First-principles data

Compound; Space group; Theory; Remark; Mixing energy relative to Ta5Al6 and W5Al6 in the Cmmm structure [meV atom⁻¹]
Al6W2Ta3; Cmmm, #65; MS-PBEl; doubtful: it includes the strain energy of another functional's geometry; -5.837